| Formula | Space group | System | Method | Remark | Surface energy per unit area [J/m²] |
|---|---|---|---|---|---|
| Mg6Be24Se25S5 | P-4m2 | (001) surface | r2SCAN+rVV10 | - | 1.54 |
| orthorhombic Y6Bi5Te7 (010) | C222 | - | r2SCAN+rVV10 | - | 0.63 |
| monoclinic Be5CO5 (010) | Cm | - | r2SCAN meta-GGA | - | 1.74 |
| tetragonal Ag4WO5 (101) | I-4 | - | r2SCAN+U | - | 0.49 |
| CaDyLuTa2WN6 | C2221 | (100) surface | r2SCAN meta-GGA | - | 2.13 |
| triclinic ordered Hf0.875Ti0.125O2 (01-1) | P1 | - | r2SCAN meta-GGA | may be polar | 1.46 |
| trigonal Mg6Sn2Sb (01-11) | P-3m1 | - | r2SCAN meta-GGA | - | 0.52 |
| tetragonal ZnAl2SnN4 (112) | I-4 | - | r2SCAN meta-GGA | may be polar | 2.46 |
| tetragonal Li2AuAlAs2 (110) | I-42d | - | r2SCAN meta-GGA | - | 0.52 |
| orthorhombic dimolybdenum boride (Mo2B) | Fddd | (001) slab | r2SCAN meta-GGA | - | 3.49 |
| rhombohedral Cu5Al9TiS20 (10-17) | R-3m | - | r2SCAN meta-GGA | - | 0.59 |
| tetragonal ordered HgGa2Ge0.5Si0.5P4 (110) | P-42m | - | r2SCAN meta-GGA | - | 0.79 |
| orthorhombic CsLiYTe3 (001) | Cmcm | - | r2SCAN+rVV10 | - | 0.28 |
| Sb4O4BrF3 | Pm | (101) surface | r2SCAN+rVV10 | - | 0.23 |
| orthorhombic LiAlSi2C3 (310) | Cmc2_1 | - | r2SCAN meta-GGA | - | 1.81 |
| ThPt4Si | P6/mmm | (10-12) surface | DFT (PBEsol) | - | 1.60 |
| monoclinic Th3PoO8 (010) | Cm | - | r2SCAN meta-GGA | - | 1.20 |
| monoclinic thionyl fluoride (SOF2) | P2_1/c | (001) slab | r2SCAN+rVV10 | - | 0.10 |
| tetragonal HfBeGa2 (101) | P4/mmm | - | DFT (PBEsol) | - | 1.79 |
| rhombohedral LiGe2SbTe4 (12-38) | R3m | - | r2SCAN+rVV10 | - | 0.41 |
| monoclinic TbInF4 (001) | Cm | - | r2SCAN meta-GGA | may be polar | 1.48 |
| ZrTiS6 | Pm | (001) surface | r2SCAN+rVV10 | - | 0.18 |
| orthorhombic Ca5Ga6O14 (011) | Cmc2_1 | - | r2SCAN meta-GGA | - | 1.24 |
| ScNbO4 | I41/a | (100) surface | r2SCAN meta-GGA | - | 1.04 |